Simulation summary

With r2SCAN meta-GGA, we obtain for CaMgLa2Ga8 in P-4m2 (1 + 1 superlattice) a density of states within about 0.4 eV of the Fermi energy of 0.521 states/eV per atom.
With r2SCAN meta-GGA, we obtain for BaNiRuGe2 in I-4m2 a density of states within about 0.4 eV of the Fermi energy of 0.354 states/eV per atom.
Calculations on Ga$_2$ZnMgTi$_2$ in P$\bar{6}$m2, hexagonal (SL with (m, n) = (1, 1)) with r2SCAN meta-GGA yield a density of states within about 0.4 eV of the Fermi energy of 0.496 states/eV per atom, a Hill-averaged shear modulus G$_H$ of 73.47 GPa, a Hill-averaged Young's modulus of 178.5 GPa, a ν$_H$ of 0.215, a polycrystalline P-wave velocity of 6.001 km/s and a S-wave velocity of the polycrystalline material of 3.616 km/s.
Calculations on In$_2$Au in I4/mcm, tetragonal with r2SCAN meta-GGA yield a density of states within about 0.4 eV of the Fermi energy of 0.348 states/eV per atom.
Calculations on AgCuIn2 in P-6m2 with HSE12 yield a density of states within about 0.4 eV of the Fermi energy of 0.269 states/eV per atom.
Calculations on hcp Au in P63/mmc with r2SCAN-L yield a density of states within about 0.4 eV of the Fermi energy of 0.291 states/eV per atom.
Calculations on Ag$_2$Zn$_4$NiFe in P4/mmm, tetragonal with DFT-LDA yield a density of states within about 0.4 eV of the Fermi energy of 0.562 states/eV per atom, a spin polarization near the Fermi level of -29.32 % and a highest spin moment of any atom of 1.943 Bohr magnetons.
Calculations on CoTa$_2$ in I4/mcm, tetragonal with DFT-LDA yield a density of states within about 0.4 eV of the Fermi energy of 0.941 states/eV per atom.